Calculated properties

Formula	System	Method	Remark	Lower limit of log10 of the uptake rate on Ru(0001) over that on SiOCH (150 °C)	Lower limit of log10 of the uptake rate on Ru(0001) over that on SiOCH (250 °C)	Lower limit of log10 of the uptake rate on Ru(0001) over that on SiOCH (350 °C)	Upper limit of log10 of the uptake rate on Ru(0001) over that on SiOCH (150 °C)	Upper limit of log10 of the uptake rate on Ru(0001) over that on SiOCH (250 °C)	Upper limit of log10 of the uptake rate on Ru(0001) over that on SiOCH (350 °C)
bare Ru(0001) versus methylated amorphous SiO2 (a model of SiOCH), with 2.8 Si-CH3 and 1.4 OH per nm²	initial uptake of bis(acetylacetonato)dicarbonylruthenium after the inhibitor (dimethylamino)trimethylsilane (100 Pa; a full layer wherever it stays), precursor at 10 Pa	transition-state theory on r2SCAN+rVV10 (no better than guessing on published processes)	this method missed its lab check on sticking probabilities; first steps on ideal surfaces, not a film's selectivity; one patch of a glass that a learned potential made; the limits are for a further step that takes 1 s or no time; the slab may have a lower form; this approach missed its lab check on selectivity; uptake on Ru(0001) is rough; uptake on SiOCH is rough	15.8	12.7	9.0	22.6	16.6	13.9